DFT results

optB88-vdW//rev-vdW-DF2 predicts that the O₂* → 2O* step on Ir(111) precovered with hexafluoroacetylacetonate (hfac) at 1.9 per nm² (1.61 nm² cell, hfac: hexafluoroacetylacetonate) (remark: the same calculation in rev-vdW-DF2 missed its lab check on clean surfaces' barriers) has an Ea from the adsorbed reactant of 0.04 eV and an Ea,rev (from separately adsorbed products) of 2.34 eV.